| crystal | case | method | remark | result |
|---|---|---|---|---|
| β-Si3N4(0001) functionalized with NH2 at 6.0/nm² and NH at 6.0/nm² | band of the rock of NH2 bonded to Si (mixed with the bend of CH bonded to two C and Ru; 2 modes per cell) at the reacting site after the step N-H* + Ru(EtCp)(dmpd) → N-Ru(EtCp)* + Hdmpd (dmpd = 2,4-dimethylpentadienyl), 1.5 nm² per periodic cell | DFT-PBEsol | not checked against measurements; the product may have lower forms | infrared intensity per cell for polarization perpendicular to the surface 30 km/mol |
| Ti(CH3C(CH3)O) fragment adsorbed on the (0001) surface of Ti5Si3 terminated by both silicon and titanium | - | rev-vdW-DF2 | - | net atoms-in-molecules (AIM) charge of the adsorbate -0.05 e; ΔΦ (after minus before adsorption) at one adsorbate per 1.44 nm² -0.63 eV; highest harmonic vibrational frequency of the adsorbate 3033 cm^-1 |